First-principles data

Compound  Theory  Remark  ΔE_ads at the bottom of the step, from the free atom (negative for exothermic adsorption) [eV]
single Ir adatom at an Zn-substituted A-type step of Ir(111), with every second edge atom replaced by Zn  PBEsol  the same calculation in r2SCAN+rVV10 missed its lab check on metal adatoms; the adatom is metastable, as it's lower once it enters or rearranges the surface; the added element's arrangement is assumed  -7.677
lone copper adatom at a B step on Cu(111) whose edge has nickel in every second site  RPBE  the same calculation in r2SCAN+rVV10 missed its lab check on metal adatoms; the added element's arrangement is assumed  -2.882